Computed values

* Fe7Ni2 (space group P-3m1): r2SCAN absorption of a small sphere in water (400 to 700 nm) 16 μm²/μm³, absorption of a small sphere in water (700 to 1350 nm) 4.5 μm²/μm³